Calculated properties

Cu_6 on F-terminated TiN(111), F filling every site of the next N layer, lowest-energy structure lying parallel to the surface by r2SCAN+rVV10 (remark: an idealized termination) → shortest Cu-Cu distance within the cluster 2.30 Å, shortest distance to a surface F atom 2.68 Å, net Bader charge on the cluster 0.20 e, net Hirshfeld spin moment on the cluster 0.0 μB, adhesion energy against the free cluster frozen in this shape (positive if bound) 0.83 eV
interstitial H in a non-crystalline In-Ga-Zn mixed oxide (In:Ga:Zn = 2:2:1 by moles of metal), average over samples by HISS (remark: a learned potential made the glass; the activation energy is too high, to judge by measurements) → long-range migration barrier from the deepest site (charge +1) 1.51 eV
the reaction WOCl4* + AlH3* → AlH3Cl* + WOCl3* on W(110) by optB88-vdW//rev-vdW-DF2 (remark: this method puts whole depositions too far uphill) → reaction energy (each species adsorbed separately) -1.24 eV
zincblende SiGe [F-43m, cubic], germanium self-interstitial, chemically ordered alloy, total spin moment of 1 μ_B in the +1 charge state and 0 μ_B in the 0 charge state, with the +1 state in a metastable geometry by DD-r2SCAN (remark: one charge is never the lowest (negative U); the same atoms are lower as another defect; such values missed their lab check) → vertical emission energy if radiative (electron capture at charge +1) 0.53 eV, vertical photoionization energy (hole release from charge +1) 0.57 eV
the reaction RuO(OH)* → RuO2* + H* on Ru/Si-terminated CsCl-type RuSi(110) by harmonic transition-state theory on RPBE//rev-vdW-DF2 (remark: the surface itself rearranges) → log10 of the backward rate constant in s⁻¹ (300 °C, per site at unit coverages) 2.5
bare bixbyite In2O3(111) surface, reaction In* + CH3OH(g) → In(OCH3)* + H* (on O) at a top In atom (originally bonded to 5 O), in-plane supercell area: 1.78 nm2 by HSE06-D3(BJ)//r2SCAN+rVV10 (remark: not checked against measurements; a state may be metastable) → reaction energy of the ligand's uptake -0.72 eV
aqueous conversion of [Cu(C2H4N4)(OH)] (linear, singlet, ligand bound by 1 ring N, protonated at ring N) to [Cu(C2H3N4)(H2O)] (linear, singlet, ligand bound by 1 ring N), balanced by liquid water; ligand, in any protonation state: 3-amino-1,2,4-triazole by ωB97M-V/SMD//B3LYP-D4 with no outer waters (remark: not checked against measurements) → standard Gibbs energy change at 25 °C 10.4 kJ/mol
hydroxylated monoclinic HfO2(-111) surface (2.3 terminal OH/nm², 2.3 bridging OH/nm²), I atom (in HHfI2O; bonded to Hf) of the adsorbed product of the step O-HfI3* + H2O → O-HfI2(OH)* + HI (earlier: HfI4 binds at O-H and loses I as HI), θ = 0.76 nm⁻² by PBEsol ΔSCF on r2SCAN+rVV10 geometries (remark: not checked against measurements; the product may have lower forms) → core-level I 3d5/2 binding-energy shift (relative to I bonded to Hf in gaseous HfI4) -1.91 eV
gas-phase EI fragmentation pathway GeFI + e⁻ → GeF + I⁺ + 2e⁻ by PBE0-D3(BJ)//ωB97X-D3(BJ) (remark: not checked against measurements) → thermochemical threshold energy at 0 K 13.30 eV
reduced-density amorphous InGaZnO4 (ρ = 4.75 g cm⁻³), In atom (bonded to 5 O at 2.04 to 2.27 Å), defect-free quenched configuration #4 by r2SCAN with semicore states (remark: such values missed their lab check, which had only other elements; a learned potential made the glass) → quadrupole coupling C_Q of ¹¹⁵In 270 MHz
outward diffusion of H at the Si-terminated IrSi(011) surface, axes b < a < c, the most weakly bound atom of an adsorbed layer of 10.2 H atoms/nm² (8 per cell), with the others left on the surface, from its most stable site 2.15 to 4.3 Å deep to that up to 2.15 Å deep by r2SCAN+rVV10 on rescaled rev-vdW-DF2 geometries (remark: not checked against measurements; a whole plane shifted sideways, so it may depend on the slab's size) → overall barrier (without zero-point energy) 0.45 eV
Si(100)-(2×1) surface with every surface dimer terminated by one H per atom, etch step (*O)2(*SiH)SiF + HF(g) + H2O(g) → (*O)2SiF2 + *SiH2 + H2O(g) (HF breaking the Si-Si dimer bond, with H2O as the proton's relay; O inserted in two of its back bonds), in-plane supercell area: 1.18 nm2 by ωB97M-V//r2SCAN+rVV10 with a CCSD(T) cluster correction (remark: not checked against measurements) → co-adsorption energy of both molecules before reaction (negative if bound) -0.73 eV, reaction energy (from the separated reactants to the separated products) -2.03 eV, reaction energy (from the separated reactants to the adsorbed products, before desorption) -2.26 eV, desorption energy of the gaseous product 0.23 eV
hybrid organosilica glass (SiCOH) with CH2 substituted for one in four bridging oxygens (simulation cell Si32C16O48H32), reaction Si-C + HF → Si-F + H-C of one molecule with one Si-C bond, at one 1.86 Å Si–C linkage selected for a low-energy saddle point, target Si bonded to 2 O and 2 C, leaving C to 2 H and 2 Si, with Si–C–X angles of 105°, 106° and 126° by PBE0-D3(BJ) on r2SCAN+rVV10 geometries (remark: barely checked against measurements; the glass is a bond-switching model; probably about 0.2 eV too low, to judge by coupled cluster on molecules) → transition-state energy (relative to the free gas and the empty glass) 1.34 eV, activation barrier (from the molecule's lowest state beside the bond) 1.63 eV
In(CH3)3 + CH3OH → In(CH3O)(CH3)2 + CH4 (gas-phase protonolysis) by ωB97X-D3(BJ) → In-O distance (new bond in the first product) 2.00 Å, In-O Mayer bond order (new bond in the first product) 0.88, Hirshfeld charge on the In in the first product 0.66 e, H-C distance (new bond in the second product) 1.10 Å, H-C Mayer bond order (new bond in the second product) 1.00
Cr substitutional at the S site of freestanding single-layer 2H-WS2 by rev-vdW-DF2 (remark: not checked against measurements) → formation energy when neutral (from bcc Cr and α-S) 4.58 eV
platinum silicide [Pnma, orthorhombic], nickel-on-silicon substitution by DFT-PBEsol (remark: not checked against measurements; the crystal distorts easily, so it may depend on the cell) → formation energy relative to that of Ni's most stable site (extreme Pt-rich limit, where a native defect costs no energy) 0.17 eV, formation energy relative to that of Ni's most stable site (extreme Si-rich limit, where a native defect costs no energy) 2.10 eV, formation energy relative to that of Ni's most stable site (chemical potentials midway between their two extremes) 1.13 eV
surface reaction CH3CH(CH3)OH* → CH3CH(CH3)O* + H* on the Al-terminated γ-TiAl(110) surface by rev-vdW-DF2 (remark: this method missed its lab check) → activation barrier from the adsorbed reactant 0.38 eV, energy of the transition state relative to the gas-phase reactant -0.47 eV
wurtzite Al0.67Sc0.33N doped with Hf (6.25% of cation sites), charge-compensated by cation vacancies (2.08% of cation sites), unstressed, disorder represented by a single Al28Sc16Hf3N48 quasirandom cell by DFT-r2SCAN (remark: the same calculation in r2SCAN+rVV10 missed its lab check) → electromechanical coupling kt² 21.4 %
gas-phase EI fragmentation pathway CoH2Cl + e⁻ → CoHCl + H⁺ + 2e⁻ by PBE0-D3(BJ)//ωB97X-D3(BJ) (remark: not checked against measurements; a ground state's spin is unsure; a species has a lower, rearranged form) → thermochemical threshold energy at 0 K 14.09 eV
gaseous SnMe2(OiPr), name: isopropoxodimethyltin by ωB97M-V//ωB97X-D3(BJ) (remark: not checked against measurements) → adiabatic ionization energy 6.41 eV
Cl⁻ + ScCl2(AsH3)⁺ ion-pair channel of gas-phase ScCl3(AsH3) under electron impact by CCSD(T)//ωB97X-D3(BJ) (remark: not checked against measurements) → thermochemical threshold energy at 0 K 8.11 eV
amorphous In-Ga-Zn oxide (In:Ga:Zn = 5:1:6), O atom (bonded to 4 In at 1.99 to 2.24 Å), defect-free, quenched sample 3 by DFT-r2SCAN (remark: such values missed their lab check; a learned potential made the glass) → quadrupole coupling C_Q of ¹⁷O -2.59 MHz, field-gradient asymmetry η 0.48
gas-phase ion-pair formation e⁻ + MoOCl(NEt2) → MoO(NEt2)⁺ (rearranged) + Cl⁻ + e⁻ by B2GP-PLYP-D3(BJ)//ωB97X-D3(BJ) (remark: not checked against measurements; a ground state's spin is unsure) → thermochemical threshold energy at 0 K 7.59 eV
gas-phase dissociative ionization e⁻ + SnCl3(NEtMe) → SnCl3⁺ + NEtMe + 2 e⁻ by B2GP-PLYP-D3(BJ)//ωB97X-D3(BJ) (remark: not checked against measurements) → thermochemical threshold energy at 0 K 11.23 eV